{"compound": "PrMn4Al8 (1 1 0)", "space_group": "I4/mmm, #139", "system": "terminated by half a layer of PrMn2 over 2 Al", "method": "r2SCAN", "remark": "4f moments left out", "sphere-integrated magnetic moment of the topmost manganese atoms [μ_B]": 3.88}